r²SCAN with semicore states predicts that an O atom (bonded to 3 In and 1 Zn at 1.96 to 2.25 Å) in amorphous In-Ga-Zn-O (In:Ga:Zn = 2:1:1) (non-defective cell, melt-quench realization 1) (remark: such values missed their lab check; a learned potential made the glass) has a quadrupole coupling C_Q of ¹⁷O of 2.44 MHz. LAK on r²SCAN geometries gives an O atom (bonded to 3 In and 1 Zn; 3.38 Å from the defect) at interstitial H (charge -1; as a hydroxyl; nearest metals Zn at 2.2 Å, In at 2.4 Å, In at 2.6 Å, In at 2.7 Å and Ga at 3.0 Å) in amorphous In-Ga-Zn-O (In:Ga:Zn = 3:1:2) (remark: such values missed their lab check; a learned potential made the glass; metals trap two of the electrons, and in HSE06 such forms are almost never as stable as charge +1) a quadrupole coupling C_Q of ¹⁷O of -1.92 MHz.